At the the Bethe-Salpeter equation (on r²SCAN's bands) level, triclinic BeBiF₇Hg₂ in P1, triclinic shows an E_b^BSE (lowest singlet exciton) of 0.940 eV, an energy of the first bright exciton relative to the lowest singlet exciton of 0.000 meV, an energy of the first non-dark singlet exciton relative to the lowest singlet of 0.000 meV, a total oscillator strength per unit volume of the lowest-energy bright exciton of 3.52 per nm³, an oscillator strength of the first bright exciton along its strongest polarization direction of 10.6 per nm³ and a ΔE_ST of 994.5 meV. At the the Bethe-Salpeter equation (on r²SCAN's bands) level, triclinic F₅H₃Sr in P1, triclinic (gap: G0W0) shows an E_b^BSE (lowest singlet exciton) of 1.800 eV, an energy of the first bright exciton relative to the lowest singlet exciton of 0.000 meV, an energy of the first non-dark singlet exciton relative to the lowest singlet of 0.000 meV, a total oscillator strength per unit volume of the lowest-energy bright exciton of 0.21 per nm³ and an oscillator strength of the first bright exciton along its strongest polarization direction of 0.6 per nm³. At the the Bethe-Salpeter equation (on r²SCAN's bands) level, monoclinic ordered ScBr₂.₅Cl₀.₅ in Cm, monoclinic shows an E_b^BSE (lowest singlet exciton) of 0.971 eV, an energy of the first bright exciton relative to the lowest singlet exciton of 133 meV and a ΔE_ST of 59.8 meV. According to the Bethe-Salpeter equation (on r²SCAN's bands), rhombohedral As₂HgLiO₆ in R3̄, rhombohedral has an E_b^BSE (lowest singlet exciton) of 0.328 eV, an energy of the first bright exciton relative to the lowest singlet exciton of 0.000 meV, an energy of the first non-dark singlet exciton relative to the lowest singlet of 0.000 meV, a total oscillator strength per unit volume of the lowest-energy bright exciton of 0.47 per nm³, an oscillator strength of the first bright exciton along its strongest polarization direction of 1.4 per nm³ and a ΔE_ST of 784.0 meV.